Calculated properties

[r2SCAN+rVV10] amorphous SiO2 with 4.1 OH/nm², reaction C2H2N3* + H* → triazole at a full inhibitor layer of 1,2,4-triazole (bound by triazole + OH* → C2H2N3* + H2O; 3.4 per nm²), cell footprint 1.45 nm² (remark: one patch of a glass that a learned potential made; the slab has a lower form): Bader charge of the reacting Si atom at the transition state = 3.30 e, Bader charge of the reacting O atom at the transition state = -1.59 e, Bader charge of the reacting H atom at the transition state = 0.58 e